Simulation summary

r2SCAN+rVV10 gives the reaction CF3COOH → O2CCF3* + H* (opening one of the surface's Si-N bonds) on amorphous Si3N4 film surface with NH2 and NH site densities of 4.3 and 4.3 nm⁻², respectively (in-plane cell area 1.16 nm²) (remark: its edge-sharing tetrahedra may be unusually reactive; one patch of a glass that a learned potential made; the slab has a lower form) a length of the new H-N bond in the product of 1.01 Å and a length of the new O-Si bond in the product of 1.75 Å.

r2SCAN+rVV10 gives the reaction IiPr → C9H15N2* + H* (by C-H scission, with the H going to the surface's N; IiPr = 1,3-diisopropylimidazol-2-ylidene) on clean (100) surface of TiN (in-plane cell area 1.16 nm²) a length of the new H-N bond in the product of 1.02 Å.